Calculated properties

[r²SCAN+D3(BJ)] ZrSe3 (zirconium triselenide) (space group P2_1/m, no. 11): density of states within about 0.4 eV of the Fermi level = 0.059 states/eV per atom
[SevenNet-l3i5 (machine-learned potential)] SrGa4O7 (space group C2/c, no. 15), Hg atom occupying a Ga lattice site (site 1 of 2), 1 in 8: substitution energy = 5.42 eV
[PET-OMat-S (machine-learned potential)] SnSi3C (space group R3m), (11-20) surface, 5.5 Å film: surface energy = 0.77 J/m²
[DFT (r2SCAN)] Sc3Zr3MnSb2 (space group P-62m), neutral Mn-on-Zr antisite, 27-atom cell: mean outward shift of the defect site's first shell of neighbours = -0.017 Å, largest shift of a host atom = 0.108 Å
[r²SCAN+SOC] InBiS2(010) (space group P2_1/m, no. 11), 11.1 Å film (remark: doubtful: it includes the strain energy of another functional's geometry): surface energy = 0.28 J/m²
[rMS-RPBEl] PdPtGe (space group P31m, no. 157), Al atom occupying a Ge lattice site (next to 6 Pd and 3 Pt), 1 in 9 (remark: doubtful: it includes the strain energy of another functional's geometry): substitution energy = -0.79 eV
[hybrid DFT (HSE06)] Lu2ScAlO6 (space group R3, no. 146): theoretical widest gap near the Fermi level = 5.832 eV, theoretical gap between filled and empty levels = 5.832 eV
[DFT (r2SCAN)] Mn3N2 (trimanganese dinitride) (space group R-3c, no. 167), (0001)-oriented surface, 6.8 Å film: mean distance to the nearest neighbour = 1.893 Å, distance between the film's outermost nuclei = 6.152 Å, shortest distance between two atoms = 1.814 Å
[SevenNet-0 (machine-learned potential)] NiVO4 (space group C2/m, no. 12): shear modulus (Hill average) = 29.97 GPa, Young's modulus (Hill average) = 80.87 GPa, Poisson's ratio (Hill average) = 0.349, longitudinal speed of sound in a polycrystal = 5.639 km/s, transverse speed of sound in a polycrystal = 2.715 km/s, elastic Debye temperature = 398.9 K
[hybrid DFT (HSE06)] YB4 (space group P4/mbm), Ag substituting for Y, 1 in 8: substitution energy = 4.98 eV
[DFT (r2SCAN)] MgCd2Zn3Te6 (space group Pmm2, no. 25), neutral missing Zn atom (site 3 of 3), 24-atom cell, from the pure elements: formation energy = 2.91 eV
[hybrid DFT (HSE06)] La2NiPtO6(010) (space group P2_1/c, no. 14), 8.5 Å film: largest spin moment on one atom = 1.651 μB
[DFT (r2SCAN)] VPd7(100) (space group I4/mmm, no. 139), 5.8 Å film: density of states within about 0.2 eV of the Fermi level = 0.996 states/eV per atom, spin polarisation near the Fermi level = 32.64 %, largest spin moment on one atom = 1.949 μB
[DFT-PBEsol] D022 VPd3, Au atom occupying a Pd lattice site (site 1 of 2), 1 in 24 (remark: doubtful): density of states within about 0.4 eV of the Fermi level = 0.839 states/eV per atom, spin polarisation near the Fermi level = 11.35 %, net spin moment of the cell = 2.015 μB, largest spin moment on one atom = 0.936 μB
[hybrid DFT (HSE06)] In6N3PAs2 (space group P31m, no. 157): theoretical band gap = 0.00 eV
[hybrid DFT (HSE06)] MnNiCu2 (space group I-4m2, no. 119): density of states within about 0.2 eV of the Fermi level = 0.247 states/eV per atom, spin polarisation near the Fermi level = -7.91 %, largest spin moment on one atom = 4.141 μB